We ran PBE+D3(BJ) on a neutral Se vacancy (site 3 of 3) in MoVSSe3 (space group P3m1) (24-atom cell) and found that its density of states within about 0.4 eV of the Fermi level is 0.364 states/eV per atom, its spin polarisation near the Fermi level is -25.45 %, its net spin moment of the cell is 3.267 μB and its largest spin moment on one atom is 0.744 μB.

When an oxygen-for-nitrogen substitution (site 1 of 2) in Hf3CN2 (space group C2/c, no. 15) (on 1 of 12 sublattice sites) is calculated with r²SCAN, the density of states within about 0.4 eV of the Fermi level is 0.224 states/eV per atom.

When a neutral Sn vacancy in SnWO4 (space group I41md) (24-atom cell) is calculated with r²SCAN, the density of states within about 0.4 eV of the Fermi level is 0.366 states/eV per atom.

When Ge2Si9C (space group P3m1) is calculated with vdW-DF (remark: doubtful: the average over energy may be far from the value at the Fermi level itself, and can even change the other way), the density of states within about 0.4 eV of the Fermi level is 0.063 states/eV per atom.

We ran AM05 on F substituting for H in Li4RhH4 (space group I4/m) (1 in 16) and found that its density of states within about 0.4 eV of the Fermi level is 0.138 states/eV per atom.

When neutral interstitial germanium in SnSi4C2Ge3 (space group Cm, no. 8) (supercell size: 30 atoms) is calculated with GGA-PBEsol, the density of states within about 0.4 eV of the Fermi level is 0.087 states/eV per atom.

When face-centered cubic Ir is calculated with GGA-PBEsol, the density of states within about 0.4 eV of the Fermi level is 0.994 states/eV per atom.

When a neutral tungsten vacancy in Hf2Nb3WN6 (space group P3m1, no. 156) (supercell size: 48 atoms) is calculated with GGA-PBE, the density of states within about 0.4 eV of the Fermi level is 0.315 states/eV per atom.

We ran r²SCAN on a titanium-for-tantalum substitution (site 2 of 2) in ZrTa4C5 (space group C2/m, no. 12) (on 1 of 12 sublattice sites) and found that its density of states within about 0.4 eV of the Fermi level is 0.274 states/eV per atom.

When CoCuSi2 (space group Pmc21) is calculated with LDA, the density of states within about 0.4 eV of the Fermi level is 0.315 states/eV per atom.

We ran rSCAN on neutral aluminum on the niobium site in NbCo2Al (space group P4/mmm, no. 123) (supercell size: 32 atoms) and found that its density of states within about 0.4 eV of the Fermi level is 0.701 states/eV per atom.

We ran GGA-PBEsol on neutral copper on the nickel site in NiCu3 (space group Cmmm, no. 65) (supercell size: 32 atoms) and found that its density of states within about 0.4 eV of the Fermi level is 0.503 states/eV per atom.

We ran SCAN on B substituting for Si (site 3 of 4) in Sn2Si4C5Ge (space group Cm) (12.5% B) and found that its density of states within about 0.4 eV of the Fermi level is 0.055 states/eV per atom.

We ran r²SCAN on a bromine-for-selenium substitution (4-fold site) in wilkmanite (Ni3Se4) (space group C2/m, no. 12) (on 1 of 16 sublattice sites) and found that its density of states within about 0.4 eV of the Fermi level is 0.624 states/eV per atom.

We ran GGA-PBEsol on a neutral niobium vacancy in TiNbCo4 (space group F-43m, no. 216) (supercell size: 24 atoms) and found that its density of states within about 0.4 eV of the Fermi level is 1.434 states/eV per atom, its net spin moment of the cell is 0.007 μB and its largest spin moment on one atom is 0.001 μB.

When AlRu (space group R-3m, no. 166) is calculated with GGA-PBE, the density of states within about 0.4 eV of the Fermi level is 0.724 states/eV per atom.